According to SevenNet-0+D3(BJ) (machine-learned potential), monoclinic strontium silver zirconium selenide (Sr2Ag2ZrSe5) (C2/m) has a volume of 24.7 Å³/atom.
At the MS1 level, an Au_{Ge} center in trigonal niobium digermanide (P3_212) (1 out of 18) (remark: doubtful: it includes the strain energy of another functional's geometry) shows an energy of substitution of 0.65 eV.
According to r²SCAN+D3(BJ), monoclinic lead cadmium iodide (PbCdI4) (C2/m) has a theoretical Eg of 2.41 eV.
At the MS1 level, the (100) surface of Sr2Au2Al (Fdd2) (10.8 Å film) shows a DOS near EF (about ±0.2 eV) of 0.491 states/eV per atom.